Ru4Al4NiCu (P4/m) by r²SCAN+rVV10 (remark: doubtful: it includes the strain energy of another functional's geometry) → enthalpy of mixing ΔH_mix from the P4/m end members CuAl2Ru2 and NiAl2Ru2 1.187 meV atom⁻¹